Calculated properties

r2SCAN predicts that an O atom (bonded to 1 In and 3 Zn; 2.73 Å from the defect) at interstitial H (charge -1; as H on metal; nearest metals Zn at 1.6 Å, Zn at 1.8 Å, Zn at 2.7 Å, Zn at 3.0 Å and Ga at 3.1 Å) in amorphous In-Ga-Zn-O (In:Ga:Zn = 1:1:4) (remark: such values missed their lab check; a learned potential made the glass; usually not the lowest form at this charge) has a C_Q(¹⁷O) of 2.61 MHz and a quadrupole asymmetry parameter η of 0.81.
HSE06 on r²SCAN geometries gives a Zn atom (bonded to 4 O; 3.37 Å from the defect) at interstitial H (charge -1; as H on metal; nearest metals In at 1.8 Å, Zn at 1.8 Å, Zn at 2.8 Å, Zn at 2.9 Å and Zn at 3.0 Å) in amorphous indium-zinc oxide (1:5 In:Zn) (remark: such values missed their lab check; a learned potential made the glass; usually not the lowest form at this charge) a nuclear quadrupole coupling constant C_Q of ⁶⁷Zn of 25.0 MHz.
HSE06 on r²SCAN geometries gives a Ga atom (bonded to 6 O; to 5 O without the defect; 2.53 Å from the defect) at an O vacancy holding two H (charge +2; as one H on metal and a hydroxyl; the missing O was bonded to 1 In, 1 Ga and 2 Zn; nearest metals Zn at 1.9 Å, Zn at 2.0 Å, Ga at 2.2 Å, In at 2.4 Å and Ga at 3.5 Å) in amorphous In-Ga-Zn-O (In:Ga:Zn = 1:4:1) (remark: such values missed their lab check; a learned potential made the glass; the structure isn't a minimum in HSE06) a NQCC C_Q for Ga-71 of -41.3 MHz.
r²SCAN with a full core hole gives the mean spectrum of 8 random O atoms in amorphous indium-gallium oxide (1:1 In:Ga) (pristine structure from quench run 5, 1 eV line broadening, absolute energy scale set by the measured peak of ZnO) (remark: not checked against measurements; a learned potential made the glass) an O K-edge XANES peak height (absolute cross section, peak 1 of 2) of 0.89 Mb and a σ_abs at O K-edge peak 2 of 2 of 0.75 Mb.
HSE06 predicts that a niobium-for-hafnium substitution adjacent to an oxygen monovacancy in monoclinic hafnia (P21/c) (charge -1, spin 1, on the O site with 4 Hf at a mean 2.20 Å, about C1 symmetry, nucleus: O with 2 Hf at 2.00 to 2.07 Å and 1 Nb at 2.14 Å, 2.14 Å from the atom with the most spin) has an a_iso(¹⁷O) of 2.36 MHz, an electron–nuclear dipolar coupling constant T for ¹⁷O (A∥ = A_iso + 2T) of -1.92 MHz, an e²qQ/h for ¹⁷O of -1.36 MHz, a η of 0.66, a net unpaired spin inside the atomic Voronoi polyhedron of 0.075 electrons and a site-projected net spin of s character (PAW sphere) of -0.001 electrons.
r2SCAN predicts that grain-boundary Ga in bcc Mo, S3 (111)[1-10] symmetric tilt boundary (Mo substitutional site, 1.9 Å off the boundary plane, 1 solute/0.69 nm²) (remark: this method missed its lab check) has an impurity segregation energy with respect to the substitutional position in bulk Mo (negative = attractive) of -0.15 eV.
HSE06 on r²SCAN geometries gives a Ga atom (bonded to 4 O; 2.59 Å from the defect) at an O vacancy (charge +2; the missing O was bonded to 3 Ga; nearest metals Ga at 1.8 Å, Ga at 2.4 Å, Ga at 2.6 Å, Ga at 2.9 Å and Ga at 3.3 Å) in amorphous gallium-zinc oxide (5:1 Ga:Zn) (remark: such values missed their lab check; a learned potential made the glass; includes a lasting rearrangement of the glass) a NQCC C_Q for Ga-71 of 35.1 MHz.
LAK with a full core hole on r²SCAN geometries predicts that an O atom (neighbours Ga at 1.86 Å (which has 5 O), Ga at 1.92 Å (5 O), In at 2.24 Å (5 O)) in amorphous indium-gallium oxide (3:1 In:Ga) (pristine structure from quench run 6, 1 eV line broadening, absolute energy scale set by the measured peak of ZnO) (remark: not checked against measurements; a learned potential made the glass) has an O K-edge XANES peak height (absolute cross section, peak 1 of 3) of 1.07 Mb, a σ_abs at O K-edge peak 2 of 3 of 0.58 Mb and an O K-edge XAS peak height (absolute cross section, 3rd of 3 peaks) of 0.57 Mb.
r²SCAN+rVV10 gives a shorted capacitor of wurtzite Al0.67Sc0.33N (0001) between Ru-ended RuAl(001) electrodes (8 cation planes thick, ordered alloy with zigzag chains of the rarer cation, CsCl-type RuAl strained to fit the film, abrupt single-domain model, polarized from bottom to top, with one N moved from the film's outermost layer into the electrode at the top interface, one per 83 Å², neutral cell, planes counted from the interface that the polarization points away from) (remark: not checked against measurements; the electrode is strained by up to 5.5%) an avg. cation Bader charge, cation plane no. 7 of 2.22 e and an avg. cation Bader charge, cation plane no. 8 of 2.04 e.
r²SCAN+rVV10 predicts that the reaction P-O + HCl → P-Cl + H-O of one molecule with one P-O bond in borophosphosilicate glass (Si28B6P4O75, B:P:Si = 3:2:14) (one 1.57 Å P–O bond chosen for a low transition state, attacked P bonded to 4 O, leaving O bonded to 1 P and 1 Si at 151° to the bond, in the product) (remark: the glass is a bond-switching model) has a net Bader charge of the phosphorus atom under attack of 3.58 e, a Bader charge on the leaving O atom of -1.51 e, an AIM charge on the chlorine atom from the reactant molecule of -0.61 e and a QTAIM charge of the transferred H atom of 0.70 e.
r2SCAN predicts that a nitrogen dangling bond with three Ga neighbours plus an added H atom, near the interface of Si3N4 grown on the polar faces of GaN (depth 1.1 Å in the GaN, N-polar (000-1) face against Si3N4, interface 2) (remark: one site in one model; a lower structure may be missing; not checked against measurements) has a H binding energy (positive if bound) relative to interstitial H 4.9 Å into GaN, Fermi level at the GaN VBM of 1.69 eV, a ΔEb (positive if bound) with respect to H_i 4.9 Å deep in the GaN, EF at midgap(GaN) of 2.59 eV and a ΔEb (positive if bound) with respect to H_i 4.9 Å deep in the GaN, EF = E_CBM(GaN) of 2.59 eV.
a mean-field microkinetic model on rev-vdW-DF2 (worse than guessing on published processes) predicts that Mo((CH3)3CN)2(N(CH3)2)2/SiH4 thermal ALD of Mo5Si3 on the Si-terminated Mo5Si3(110) surface (doses: 10 Pa for 2 s then 100 Pa for 10 s, with 5 s purges) (remark: this model missed its lab check; growth from the precursor alone may be false; the model has no sink for the precursor's carbon, so any that stays limits growth; saturation is unsure, as dense layers rebuild the surface; no growth of Mo5Si3, with solid Si3N4 favoured; that may be false, as this functional puts deposition too far uphill) has a net areal density of Mo atoms added per cycle at 400 °C of 0.00 atoms/nm² and a net areal density of Si atoms added per cycle at 400 °C of 0.0083 atoms/nm².
r2SCAN gives an In atom (bonded to 6 O; 3.15 Å from the defect) (the higher in coupling of 2 such) at interstitial H (charge -1; as a hydroxyl; nearest metals Zn at 2.5 Å, In at 2.7 Å, Zn at 2.7 Å, Zn at 2.8 Å and In at 3.1 Å) in amorphous In-Ga-Zn-O (In:Ga:Zn = 2:1:3) (remark: such values missed their lab check, which had only other elements; a learned potential made the glass; metals trap two of the electrons, and in HSE06 such forms are almost never as stable as charge +1; includes a lasting rearrangement of the glass) a C_Q (e²qQ/h) of ¹¹⁵In of 151 MHz and a quadrupole asymmetry parameter η of 0.53.
RPBE at r²SCAN's lattice gives an oxygen monovacancy adjacent to hydrogen in an interstitial position in cubic scandia (charge 0, C1 symmetry, local vibrational mode: the 2nd highest of 2) (remark: the H fills the vacancy) a wave number within the harmonic approximation of 986 cm-1.
rev-vdW-DF2 gives the reaction Si(CH3)2(OCH(CH2N(CH3)2)(CH3))* → Si(CH3)(OCH(CH2N(CH3)2)(CH3))* + CH3* on Ni(111) (remark: not checked against measurements) a ΔE_rxn (species adsorbed separately) of -0.12 eV.
a mean-field microkinetic model on rev-vdW-DF2 (worse than guessing on published processes) predicts that thermal ALD of MoSi2 on Si-terminated hexagonal MoSi2(10-11) by sequential exposure to MoBr4, Si2Cl6 and H2 (doses: 10 Pa for 2 s then 100 Pa for 10 s then 100 Pa for 10 s, with 5 s purges) (remark: this model missed its lab check; growth from the precursor alone may be false; some by-products' volatility is assumed; saturation is unsure, as dense layers rebuild the surface; self-limited growth, off the film's composition, with solid MoBr2 favoured) has a net areal density of Mo atoms added per cycle at 200 °C of 0.17 atoms/nm² and a net areal density of Si atoms added per cycle at 200 °C of 0.00 atoms/nm².